V2Ru3Zn (space group P4/mmm)
functional: GGA-PBEsol
calculated electronic band gap: 0.0 eV

Nb3RuCN3 (space group Pm, #6)
functional: HSE
E_f: -0.7 eV per atom

Cd2La2CuAgP4 (space group Cm, #8), on the lattice of Mg2La2CuAgP4
functional: r²SCAN
softest optical mode frequency at q = 0 (negative if unstable): 65.97 cm⁻¹

VPd5Zn (space group P4/mmm, #123)
functional: GGA-PBEsol
average DOS within approximately ±0.2 eV of the Fermi level: 0.454 states/eV per atom
modulus of rigidity (Hill average): 72.37 GPa
VRH Young's modulus: 190.4 GPa
elastic constant C11: 260.8 GPa
elastic constant C12: 122.1 GPa
elastic constant C13: 148.5 GPa

Cd4Te3Se (space group Amm2, #38)
functional: PET-OMAD-S (machine-learned potential)
volume per atom: 34 Å³ per atom

PbSb2SnO6 (space group R3, #146)
functional: r²SCAN
aggregate shear-wave velocity VS: 1.640 km/s
Debye temperature from elastic constants: 206.5 K

Al4TeSeS2 (space group R3m, #160)
functional: PET-MAD-S 1.6+D3(BJ) (machine-learned potential)
modulus of rigidity (Hill average): 17.96 GPa
VRH Young's modulus: 44.54 GPa
elastic constant C11: 95.40 GPa
elastic constant C12: 24.86 GPa
elastic constant C13: 10.12 GPa
elastic constant C33: 27.19 GPa

Mg3BN3 (space group P4/mmm), at 10 GPa
functional: GGA-PBEsol
remark: without LO-TO splitting
highest Γ-point phonon frequency: 1799 cm⁻¹

EuRhGa (space group P4/nmm, #129)
functional: DFT-LDA
net spin moment: 2.3 μB per atom

Zn3Ga3SbAs2S3 (space group Cm, #8)
functional: r²SCAN
electron band mass: 0.15 m_e

MgBiSbF8 (space group Cm, #8)
functional: PET-MAD-S 1.6+D3(BJ) (machine-learned potential)
softest optical mode frequency at q = 0 (negative if unstable): 89.52 cm⁻¹

HfRhPtAu (space group Pmmm, #47)
functional: HSE
bulk modulus B0: 223 GPa